At the r²SCAN+U level, TiV₇O₁₂ [#1] shows a K0 of 217 GPa.
At the DFT (r2SCAN) level, Ca2Pt2Si [C2/c] shows a K0 of 89 GPa.